Compound	Space group	Case	Functional	Hole mass (harmonic mean over directions) [m_e]	Energy relative to the unstrained cell [meV/atom]	Mean in-plane stress, positive in tension [GPa]
tetragonal PbCu$_{2}$GeS$_{4}$	I$\bar{4}$, tetragonal	+2.4% biaxial strain in the (001) plane	r2SCAN meta-GGA	0.838	3.898	1.160